Calculated properties

GGA-PBEsol gives CaRh3SiGe in No. 187 a bulk modulus B0 of 161 GPa.

rVV10 gives Cd3HgO4 in P2/m an E_form of -0.96 eV atom⁻¹.

HISS predicts that Ta2Ru3VN6 in P-6m2 has a mean density of states in a window of roughly ±0.4 eV centred on EF of 0.485 states/eV per atom.

PET-MAD-S 1.6 (machine-learned potential) gives WCo in Pmma a mean atomic volume of 12.9 Å³ per atom.

GGA-PBEsol predicts that Cu2In2S3O in No. 8 has a maximum phonon frequency at Γ (simulation cell) of 530.2 cm-1 and a mixing enthalpy with respect to R-3m CuInO2 and R-3m CuInS2 of 75.84 meV per atom.

MACE-MPA-0 (machine-learned potential) predicts that BaTa2As2O11 in R-3m has a min. optical phonon freq. at Γ (imag. as negative) of -58.90 cm-1.

r2SCAN+D3(BJ)-ATM gives Y4In2O9 in Cm a mean high-frequency relative permittivity of 4.324 and a direction-averaged n(0) of 2.079.

AM05 predicts that LiAuP2 in No. 8 has a mean atomic volume of 19.0 Å³ per atom.

r²SCAN gives Ba2HgO2Br2 in No. 12 (uniaxial strain ∥ [001]: +2.4%, transverse dimensions constant) a mean nearest-neighbour distance of 2.592 Å, a min. Ba–1NN distance of 2.595 Å and a longest Ba bond length in the first coordination shell of 2.657 Å.

r²SCAN predicts that MgY3N in Pm-3m (remark: without LO-TO splitting) has a highest optical phonon frequency at Γ of 328 cm-1.

mBJ gives MgHg2Zn2S5 in R3m a direction-averaged hole mass mh (harmonic mean) of 0.623 mₑ.

GGA-PBEsol gives ordered ReSTe0.75Se0.25 in No. 160 (under biaxial strain of +1% in the (0001) plane, other dimensions fixed) a min. optical phonon freq. at Γ (imag. as negative) of 86.60 cm-1.